{"formula": "amorphous In-Zn oxide (In:Zn = 1:3)", "case": "Zn atom (neighbours O at 1.90, 2.06, 2.09 and 2.10 Å; H at 1.72 Å; nearest metal Zn at 2.86 Å; 1.72 Å from the defect) at interstitial H (charge 0; as H on metal; nearest metals Zn at 1.7 Å, Zn at 2.0 Å, Zn at 2.0 Å, Zn at 2.7 Å and Zn at 3.1 Å)", "xc": "r²SCAN", "remark": "a learned potential made the glass; the structure isn't a minimum in HSE06; this form is never the stable one in HSE06", "s-channel spin population in the atom's projector augmented-wave sphere [electrons]": 0.008, "on-site p spin magnetisation within the PAW radius [electrons]": 0.006, "net spin of d character in the atom's projector augmented-wave sphere [electrons]": 0.062}
{"formula": "SiI on the Si-terminated (111) surface of C54-phase TiSi2", "xc": "r²SCAN+rVV10//rev-vdW-DF2", "remark": "the same calculation in rev-vdW-DF2 missed its lab check", "ΔE_form with SiH4, HI and H2 gases as the energy reference [eV]": -1.01}
{"formula": "surface reaction CHCCH* + O* ⟶ CHCC* + OH* on the Mo(111) slab", "xc": "harmonic transition-state theory on RPBE//rev-vdW-DF2", "log10 of the forward reaction rate per site in s⁻¹ at unit coverages and 200 °C": 1.6, "log10 of the forward reaction rate per site in s⁻¹ at unit coverages and 300 °C": 3.7, "log10 of the forward reaction rate per site in s⁻¹ at unit coverages and 400 °C": 5.1, "300 °C reverse rate constant per site at unit coverages, log10(k/s⁻¹)": 4.3}
{"formula": "amorphous InGaZnO4 of low density (5.53 g/cm³)", "case": "Zn atom (bonded to 4 O; 3.85 Å from the defect) at interstitial H (charge -1; as H on metal; nearest metals Zn at 1.6 Å, In at 2.0 Å, Zn at 3.2 Å, Zn at 3.3 Å and In at 3.7 Å)", "xc": "r²SCAN", "remark": "not checked against measurements; a learned potential made the glass; usually not the lowest form at this charge; without the cell's charged background, about 0.2 eV higher per unit of positive charge; with the core hole its sign may differ", "initial-state contribution to the Zn 1s binding energy shift from the average over Zn atoms in the defect-free film [eV]": -0.20, "change in the atom's initial-state Zn 1s binding energy on introducing the defect [eV]": -0.15}
{"formula": "hydroxylated α-Al2O3(0001), with 15.3 bridging OH per nm²", "case": "band of the bend of OH bonded to two Al (the 3rd highest in wavenumber of 4 such; 2 modes per cell) at the reacting site before the step O-H* + O-MoF5* → (O)2MoF4* + HF (earlier: MoF6 binds at O-H and loses F as HF), 1.4 nm² cell", "xc": "PBEsol", "remark": "not checked against measurements; less sure, as it couples to atoms that were held", "IR intensity per cell with the field normal to the surface [km/mol]": 17}
{"formula": "H-occupied O vacancy in amorphous In-Zn oxide with In:Zn = 1:2", "case": "site-averaged (5 sites) with 2 In + 2 Zn in the surrounding shell", "xc": "HSE06", "remark": "a learned potential made the glass; not checked against measurements", "reaction energy of H2 gas with the vacancy to fill it, per H atom, charge +2 empty and +1 filled, Fermi level at the conduction band edge (CBM), negative if favorable [eV]": -0.19}
{"formula": "gas-phase reaction Al(CH3)F2 → Al(CH3)F + F", "xc": "a collision-limit estimate on PBE0-D3(BJ) with Lindemann falloff", "remark": "not checked against measurements", "common logarithm of an upper bound to k in s⁻¹ at 300 °C, N2 bath gas at 100 Pa": -40.5}
{"formula": "gas-phase reaction e + Ga(NCO)2 → NCO⁺ + Ga(NCO) + 2e", "xc": "CCSD(T)//ωB97X-D3(BJ)", "remark": "not checked against measurements", "reaction threshold energy from thermochemistry at 0 K [eV]": 13.72}
{"formula": "interstitial H atom near the interface of a SiO2 layer on Si(110)", "case": "1.5 Å from interface 1 into the Si, q = +1: bonded to 2 Si, q = -1: bonded to 1 Si", "xc": "r²SCAN", "remark": "one site in one model; a metastable level in HSE06; its depth differs with its charge; the same calculation in HSE06 missed its lab check", "thermodynamic transition level ε(0/-1) relative to the Si valence band maximum [eV]": 0.58}
{"formula": "an adatom of In on free-standing monolayer h-BN", "xc": "rev-vdW-DF2", "remark": "not checked against measurements", "neutral-state formation energy with the In chemical potential set to elemental solid In [eV]": 2.13}
{"formula": "N atom transfer from adsorbed CH3N to the Si-terminated Mo5Si3(110) surface, leaving CH3*", "xc": "r²SCAN+rVV10//rev-vdW-DF2", "remark": "not checked against measurements", "reaction energy at infinite separation of the adsorbed species [eV]": 0.11}
{"formula": "the reaction Al(CH3)2* + Ti(CH3)Cl3* → Al(CH3)2Cl* + Ti(CH3)Cl2* on Al-terminated γ-TiAl(110)", "xc": "RPBE//rev-vdW-DF2", "remark": "this method puts whole depositions too far uphill; may include the slab's own magnetism", "reaction energy at infinite separation of the adsorbed species [eV]": 0.00}